A C atom (bonded to N and 3 C; one of 2 alike) of intact adsorbed SiH2(NHtBu)2 on hydroxylated m-HfO2(-111) with terminal and bridging OH coverages of 2.3 and 2.3 nm⁻² (coverage 0.76 per nm²) was studied in HSE06 ΔSCF on r2SCAN+rVV10 geometries (remark: its lab check passed, but had no case like this), where its binding energy Eb of the carbon 1s level with respect to the vacuum level of the surface without adsorbates (calibrated to one measured line) equals 290.81 eV.